Within hybrid DFT (HSE06), a (110)-oriented surface of tetragonal HfPdCu (P4/mmm) (7.1 Å film) is found to have a theoretical band gap of 0.00 eV. Within DFT (r2SCAN), RbKPb2Sb2 (Cm) is found to have an average volume per atom of 39.6 A^3/atom. Within optB88-vdW, a Cd atom occupying an Ag lattice site (Cd(Ag)) in tetragonal La2AgBi (P4/mmm) (1 in 8) is found to have a density of states within about 0.4 eV of the Fermi energy of 0.835 states/eV per atom. A Pd atom occupying an Au lattice site (Pd(Au)) in monoclinic Ba4SrAu (P21/m) (1 in 4) was studied in r2SCAN+D3(BJ)-ATM, where its energy of substitution equals 0.41 eV.